First-principles data

compound & symmetry & system & theory & S (900 K, doping 1e+18 cm⁻³) [uV/K] & S (900 K, doping 1e+19 cm⁻³) [uV/K] & S (900 K, doping 1e+20 cm⁻³) [uV/K] & S (900 K, doping 1e+21 cm⁻³) [uV/K] \\
\hline
Sr4Nb2O9 (strontium niobium oxide) & P6_3/m & conduction electrons & r2SCAN + SOC & -765 & -566 & -368 & -171 \\